First-principles data

Compound & Space group & Functional & Change in cohesive energy on going from DFT to diffusion QMC [eV atom⁻¹] \\
\hline
Ba2Sb2O5 & Pnma & diffusion Monte Carlo on cohesion (with LDA's fixed nodes, against r2SCAN) & -0.08 \\
Ba2Zr3S8 & C2/m & diffusion Monte Carlo on cohesion (with LDA's fixed nodes, against r2SCAN+rVV10) & -0.11 \\
Cs$_2$SiAs$_2$ & Ibam & diffusion Monte Carlo on cohesion (with LDA's fixed nodes, against r2SCAN) & 0.02 \\
arsenolite (tetraarsenic hexoxide) & Fd-3m & diffusion Monte Carlo on cohesion (with LDA's fixed nodes, against r2SCAN) & -0.04 \\
sodium iodide & P6$_3$/mmc & diffusion Monte Carlo on cohesion (with LDA's fixed nodes, against r2SCAN) & 0.07 \\
LiPN2 & I-42d & diffusion Monte Carlo on cohesion (with LDA's fixed nodes, against r2SCAN) & -0.02 \\
MgB$_2$C$_3$ & C2/c & diffusion Monte Carlo on cohesion (with LDA's fixed nodes, against r2SCAN) & -0.10 \\
FeOCl-type zirconium nitride iodide & - & diffusion Monte Carlo on cohesion (with LDA's fixed nodes, against r2SCAN+rVV10) & 0.02 \\